According to MS-PBEl, neutral Yb(Bi) in half-Heusler BiPdYb (24-atom cell, μ_i = μ_i(pure element)) (remark: doubtful: it includes the strain energy of another functional's geometry) has a defect formation enthalpy ΔH_f of 0.66 eV. At the SevenNet-0 (machine-learned potential) level, N(O) (site 4 of 5) in TiAlScO5 in Cmc2_1 (site fraction 1/30) shows an energy of substitution of 4.67 eV. At the GGA-PBEsol level, Pd2Co3Fe5 in C2/m shows a magnetic moment of 1.91 Bohr magnetons per atom. According to r²SCAN, NbTa3VC5 in R3m has a D(E) averaged from about 0.4 eV below to about 0.4 eV above E_F of 0.370 states/eV per atom.